Computed values

compound, symmetry, system, method, remark, result
MgPb₃S₂SeTe, "I4mm, tetragonal", +1.6% uniaxial strain along [110], r2SCAN0, -, onset of strong absorption (10 per μm) 2.828 eV; reflectance at 589 nm 31.14 %; refractive index at 589 nm 3.525; extinction coefficient at 589 nm 0.001; refractive index at 193 nm 1.470; extinction coefficient at 193 nm 2.198
TiWIr₆, "P-6m2, hexagonal", -, rev-vdW-DF2, doubtful: it includes the strain energy of another functional's geometry, formation energy -0.6 eV per atom
BaSrTl₄O₄, "P2/m, monoclinic", -, revM06, -, computed band gap 3.5 eV
Ni5PtAl2, I4/mmm, -, DFT (PBEsol), -, formation energy -0.5 eV per atom
Mn3CoPtNi7, Pmm2, -, hybrid DFT (HSE06), -, computed band gap 0.0 eV
Na₂ZrSeO₆, "R-3, rhombohedral", -, DFT (PBEsol), -, bulk modulus 149 GPa
In3Al2P3As2, R3m, -, hybrid DFT (HSE06), -, computed smallest direct gap 1.471 eV
Sr3MoO6, P21/c, -2% biaxial strain in the (100) plane, DFT (PBEsol), doubtful, hole mass (harmonic mean over directions) 3.425 m_e
Cr2MoTe6, C2/m, -, SevenNet-0 (machine-learned potential), doubtful: it includes the strain energy of another functional's geometry, formation energy -0.3 eV per atom
Fe3GaSn2, P6/mmm, -, DFT (PBEsol), not the ground state, elastic constant C13 59.79 GPa; elastic constant C33 260.8 GPa; elastic constant C44 61.92 GPa; largest spin moment on one atom 1.795 μB; orbital moment of the most magnetic element 0.066 μB; Poisson's ratio (Hill average) 0.280
TaS₂, -, "atomically thin sheet, -2.4% uniaxial strain in its plane, at right angles to a shortest lattice vector", MACE-MPA-0 (machine-learned potential), -, "energy relative to the unstrained cell 4.625 meV/atom; uniaxial stress, positive in tension -1.923 N/m"
CdGeP2, Amm2, -, DFT (PBEsol), -, density of states within about 0.4 eV of the Fermi level 0.251 states/eV per atom; energy relative to the I-42d order 117.2 meV/atom